Computed values

Crystal	Symmetry	Case	Method	Remark	Result
the reaction Al(C2H5)3(g) + Co(CO)3(NO)(g) → CoAl(s) + 3 C2H4(g) + 3 CO(g) + 3/2 H2(g) + NO(g)	-	-	RPBE//rev-vdW-DF2	this method missed its lab check, putting depositions too far uphill	electronic reaction energy 4.72 eV; reaction free energy with each gas at 1 bar (200 °C) 0.04 eV; reaction free energy with each gas at 1 bar (300 °C) -0.81 eV; reaction free energy with each gas at 1 bar (400 °C) -1.65 eV
Al(CH3CH(CH2)CH3)(Me-amd) adsorbed on Al/Sc-terminated Al3Sc(111)	-	Me-amd: N,N'-dimethylacetamidinate	rev-vdW-DF2	this method missed its lab check	formation energy (against Al(s), CH4(g), NH3(g) and H2(g)) 4.46 eV
diamond cubic silicon	-	gold at a substitutional site complexed with nitrogen at a substitutional site, charge -1, spin 1/2, about Cs symmetry, nucleus: Si with 3 Si at 2.31 to 2.34 Å and 1 Au at 2.36 Å, 2.36 Å from the atom with the most spin	hybrid DFT (HSE06)	rough, as it's sensitive to the k-mesh; the isotropic part lacks core polarization	principal ²⁹Si hyperfine value (smallest in size) 23.3 MHz; principal ²⁹Si hyperfine value (middle in size) 23.9 MHz; principal ²⁹Si hyperfine value (largest in size) 26.0 MHz
α-cristobalite SiO2(101) with 4.9 single silanols per nm²	-	band of the O-H stretch of weakly hydrogen-bonded OH bonded to Si (the lower in wavenumber of 2 such; one mode per cell) at the reacting site before the step O-HfCl3* + NH3 → O-HfCl2(NH2)* + HCl (earlier: HfCl4 binds at O-H and loses Cl as HCl), 1.6 nm² cell	r2SCAN+rVV10	such values missed their lab check in r2SCAN+rVV10; rough for a hydrogen-bonded group	anharmonic wavenumber (Morse estimate) 3417 cm-1
silver	Fm-3m, #225	La substituting for Ag at the unstable stacking fault for 1/6[11-2] slip on (111)	DFT (r2SCAN)	-	Bader charge of La (on the site nearest the fault plane) 1.45 e; distance from La to its nearest atom (on the site nearest the fault plane) 2.998 Å; Bader charge of La (far from the fault) 1.44 e; distance from La to its nearest atom (far from the fault) 3.017 Å; relaxation volume (far from the fault) 19.3 Å³
gas-phase reaction CH3C(O)OH + cyclo[CH2SiH2CH2SiH2] → CH3SiH2CH2SiH2OC(CH3)O	-	second reactant: a molecular model of a carbosilane ring of two Si; surface modeled: a low-k organosilicate	ωB97M-V//ωB97X-D3(BJ)	-	Eckart tunneling factor at the highest transition state (100 °C) 2.9; Eckart tunneling factor at the highest transition state (200 °C) 1.9; Eckart tunneling factor at the highest transition state (300 °C) 1.5; Eckart tunneling factor at the highest transition state (400 °C) 1.3
hcp Ru (20-21)[1-210] symmetrical tilt grain boundary containing Co	-	on Ru sites, solute coverage 4.18 atoms/nm²	DFT (r2SCAN)	the functionals differ on the solute's moment	magnetic moment of the Co solute 1.65 μB
bare wurtzite ZnO(10-10)	-	ordered monolayer of the thiol C12H26S (R-SH → RS* + H*, R = dodecyl, H* on a surface anion), 4.47 × 10¹⁴ molecules/cm², 3 per cell	rev-vdW-DF2	this kind of calculation missed its lab check; such tilts were far too large	mean tilt of the tails from the surface normal 39.3 degrees
atomic O on the Al-terminated Al3Ta(110) surface	-	the most weakly bound atom of an adsorbed layer of 4.3 O atoms/nm² (3 per cell), with the others left on the surface, most stable site	rev-vdW-DF2	-	vibrational frequency of O in the fixed host (lowest of three modes) 373 cm⁻¹; vibrational frequency of O in the fixed host (middle of three modes) 510 cm⁻¹; vibrational frequency of O in the fixed host (highest of three modes) 568 cm⁻¹
interstitial O in the subsurface of Co/Si-terminated CoSi(100)	-	1.3 O atoms/nm², lowest-energy site within 2.15 Å below the surface	rev-vdW-DF2	-	vibrational frequency of O in the fixed host (lowest of three modes) 483 cm⁻¹; vibrational frequency of O in the fixed host (middle of three modes) 531 cm⁻¹; vibrational frequency of O in the fixed host (highest of three modes) 555 cm⁻¹
rutile TiO2 with 1 La for Ti and 1 V for Ti in 8 formula units	-	lowest arrangement found, stress-free, space group P1, the ideal rutile cell's axes a ≤ b	DFT (PBEsol)	not checked against measurements; the rutile cell is partly reconstructed; the cell is polar, so this may be a frozen ferroelectric's response; undoped rutile TiO2 comes out much too soft; includes local shifts around the defects	ionic polarization from formal charges 17.6 μC/cm²
cyclic surface species cyclo[C(CH2CH3)(SiH3)CHCHCHCH] on the mixed cobalt/silicon-terminated CoSi2(110) face	-	-	r2SCAN+rVV10//rev-vdW-DF2	the same calculation in rev-vdW-DF2 missed its lab check	adsorption energy (negative if bound) -1.94 eV; formation energy (against CH4(g), SiH4(g) and H2(g)) 6.22 eV
metal-ferroelectric-metal stack of (001)-oriented P4mm PbTiO3 and Pt(001) electrodes at zero bias	-	17 cation planes thick, ending in TiO2, at -1% biaxial strain, fcc Pt strained to fit the film, abrupt single-domain model, planes counted from the interface that the polarization points away from	r2SCAN+rVV10	not checked against measurements	mean cation Bader charge in cation plane 13 2.28 e; mean cation Bader charge in cation plane 14 1.43 e; mean cation Bader charge in cation plane 15 2.28 e; mean cation Bader charge in cation plane 16 1.44 e; mean cation Bader charge in cation plane 17 2.12 e
clean cobalt (0001) surface	-	ordered monolayer of the phosphonic acid C8H19O3P (R-PO(OH)2 → RPO3* + H2, R = octyl), 3.17 × 10¹⁴ molecules/cm², 1 per cell	r2SCAN+rVV10 on rev-vdW-DF2 geometries	not checked against measurements	reaction energy per molecule (from the uncoated surface and the gas, negative if favourable) -1.84 eV; work function of the uncoated surface 5.14 eV
thermal ALD of TaSi2 on Si-terminated TaSi2(10-12) from Ta((CH3)3CN)(N(CH3)2)3, then Si2H6	-	doses: 10 Pa for 2 s then 100 Pa for 10 s, with 5 s purges	a mean-field microkinetic model on optB88-vdW//rev-vdW-DF2 (worse than guessing on published processes)	this model missed its lab check; growth from the precursor alone may be false; the model has no sink for the precursor's carbon, so any that stays limits growth; saturation is unsure, as dense layers rebuild the surface; no growth of TaSi2, with solid SiC favoured; that may be false, as this functional puts deposition too far uphill	net Si growth per cycle (100 °C) 0.00 atoms/nm²; net Ta growth per cycle (100 °C) 0.00 atoms/nm²; net Si growth per cycle (200 °C) 0.00 atoms/nm²; net Ta growth per cycle (200 °C) 0.00 atoms/nm²
PF/IrSi(011), Si-terminated, axes b < a < c	-	-	rev-vdW-DF2	-	shortest bond from adsorbate P to surface Ir 2.35 Å; shortest bond from adsorbate P to surface Si 2.43 Å; F-P bond length within the adsorbate 1.62 Å
a free-standing (111) film of 8 cation layers cut from polar orthorhombic (Pca21) HfO2	-	polar axis c, with 1 × (OH⁻ added on the positive face and H⁺ added on the negative face) per 45 Å² cell	r2SCAN+rVV10	not checked against measurements	mean bond length of OH bound to 2 cations (at the polarization's positive face) 2.25 Å; mean Bader charge of OH bound to 2 cations (at the polarization's positive face) -0.69 e
clean amorphous InGaZnO4	-	surface Zn atom (bonded to 4 O; 1.8 Å below the adsorbate-free surface's top heavy atom) beside reacted GaEt3 (split into C4H10Ga (on O) and C2H5 (on Ga)), θ = 0.86 nm⁻²	r2SCAN ΔSCF on r2SCAN+rVV10 geometries	its lab check passed, but had no case like this; one small patch, and a learned potential made the glass; its calibration, in a metal, may not carry over; other products may be lower	core-level Zn 2p3/2 binding energy (from the vacuum level of the adsorbate-free surface, calibrated to one measured line) 1027.51 eV
bare W(110)	-	reaction [C8H20NSi]* + Hf(NMe2)4 → NMe2* + [C8H20NSi]Hf(NMe2)3* (Hf(NMe2)4 = tetrakis(dimethylamido)hafnium) at a full inhibitor layer of butyl(dimethylamino)dimethylsilane (bound by SiMe2(nBu)(NMe2) → SiC8H20N* + ½ H2; 2.0 per nm²), less one molecule per cell,, 1.48 nm² cell, gas at 10 Pa	transition-state theory on rev-vdW-DF2//r2SCAN+rVV10	not checked against measurements; an unconfirmed saddle; with estimated vibrations	log10 of the rate constant of the reaction from the adsorbed state in s⁻¹ (250 °C) -11.1
amorphous phase of In-Ga-Zn-O with 1:3:6 cation stoichiometry	-	O atom (bonded to 1 In, 1 Ga and 1 Zn; 3.67 Å from the defect) at interstitial H (charge -1; as a hydroxyl; nearest metals Ga at 2.3 Å, Zn at 2.4 Å, Zn at 2.5 Å, Zn at 2.6 Å and Zn at 2.6 Å)	DFT (r2SCAN)	not checked against measurements; a learned potential made the glass; metals trap two of the electrons, and in HSE06 such forms are almost never as stable as charge +1; includes a lasting rearrangement of the glass; without the cell's charged background, about 0.2 eV higher per unit of positive charge; with the core hole its sign may differ	initial-state O 1s binding-energy shift (relative to its element's mean in the defect-free film) -0.29 eV; initial-state O 1s binding-energy shift (relative to the same atom without the defect) -0.38 eV
the gas-phase reaction BH2(NEt2) → BH + HNEt2	-	-	transition-state theory on CCSD(T)//PBE0-D3(BJ)	not checked against measurements; the saddle lies below the separated products	log10 of the high-pressure rate constant in s⁻¹ (200 °C) -35.8; log10 of the high-pressure rate constant in s⁻¹ (300 °C) -26.4; log10 of the high-pressure rate constant in s⁻¹ (400 °C) -20.4
single hydrogen atom at an oxygen vacancy site in amorphous In-Ga-Zn oxide, cation ratio In:Ga:Zn = 3:1:1	-	charge: +1, H–Ga bond: 1.58 Å, nearest O to H: 2.61 Å	DFT (r2SCAN)	a learned potential made the glass; this method's wavenumbers just missed their lab check	highest harmonic wavenumber of H 1769 cm-1; Bader charge of H -0.41 e
loss of one H atom from adsorbed C2H4 to the Ir(211) surface, leaving CH2CH* and H*	-	-	r2SCAN+rVV10//rev-vdW-DF2	not checked against measurements	reaction energy (each species adsorbed separately) -0.50 eV
I atom transfer from adsorbed CH3I to the Al-terminated Al3Ti(110) surface, leaving CH3*	-	-	optB88-vdW//rev-vdW-DF2	not checked against measurements	reaction energy (each species adsorbed separately) -1.34 eV
orthorhombic molybdenum nickel boride	-	crystal structure from r²SCAN, cell edges a, b, c in order of increasing length	r2SCAN + spin-orbit coupling	-	ballistic conductance per area (across the (111) plane) 0.420 ×10¹⁵ S/m²
single gas-phase pair of neutral O and Ni atoms	-	ΔE = E_pair − ΣE_atom, lowest electronic state identified	scalar-relativistic CCSD(T)	not checked against measurements	interaction energy (0.125 Å apart) 10765.4 eV; interaction energy (0.15 Å apart) 7771.8 eV; interaction energy (0.2 Å apart) 4397.7 eV; interaction energy (0.25 Å apart) 2722.0 eV; interaction energy (0.3 Å apart) 1812.2 eV; interaction energy (0.35 Å apart) 1264.6 eV
substitutionally doped 2H-WS2 (P63/mmc, Nb on W, site fraction 12.5%, N_Nb = 2.3×10²¹ cm⁻³)	-	non-SOC calculation, bulk layered phase, ordered array of charge-neutral dopants, undoped lattice constants from r2SCAN+rVV10	TASK on r2SCAN+rVV10 geometries	not checked against measurements	number of free holes per dopant 1
single gas-phase pair of neutral Cr and Ag atoms	-	lowest-energy electronic state found	scalar-relativistic r2SCAN	-	energy of the next electron configuration found above the lowest (0.9 Å apart) 0.37 eV; energy of the next electron configuration found above the lowest (1 Å apart) 0.36 eV; energy of the next electron configuration found above the lowest (1.1 Å apart) 0.28 eV; energy of the next electron configuration found above the lowest (1.2 Å apart) 0.01 eV; energy of the next electron configuration found above the lowest (1.3 Å apart) 0.22 eV; energy of the next electron configuration found above the lowest (1.4 Å apart) 0.80 eV
lone Ru atom on a substrate-free pristine 1T-PtSe2 single layer	-	-	RPBE on r2SCAN+rVV10 geometries	the same calculation in r2SCAN+rVV10 missed its lab check; may not be converged	binding energy (at its deepest site, against the free atom, positive if bound) 3.57 eV; energy relative to the free atom (at the transition state for passing through) -2.17 eV
SiHF3–TiSi2(131) adsorption system (Strukturbericht C54 substrate, Si/Ti termination, Miller indices in the a < b < c setting)	-	-	rev-vdW-DF2	this method missed its lab check on binding energies; some starts fell apart, so it may be short-lived	harmonic free energy of adsorption at 10 Pa (200 °C) -0.05 eV; harmonic free energy of adsorption at 10 Pa (300 °C) 0.20 eV; harmonic free energy of adsorption at 10 Pa (400 °C) 0.45 eV
zircon-type hafnium silicate	-	silicon-on-hafnium antisite defect, charge +1, spin 1/2, about C1 symmetry, nucleus: Si with 4 O at 1.57 to 1.67 Å, 1.67 Å from the atom with the most spin	DD-PBE0 on HSE06 geometries	a lower, rearranged state exists; the isotropic part lacks core polarization	isotropic ²⁹Si hyperfine coupling a 28.8 MHz; axial ²⁹Si hyperfine coupling b (A∥ = a + 2b) -0.89 MHz
reaction SiCl2OC(CH3)(CHC(CH3)(O))* → acac* + SiCl2* on Ni/Si-terminated NiSi(010) (axes b < a < c)	-	acac: acetylacetonate	optB88-vdW//rev-vdW-DF2	the same calculation in rev-vdW-DF2 missed its lab check; the barrier may be too low, as DFT didn't follow the whole path	activation barrier from the adsorbed reactant 0.30 eV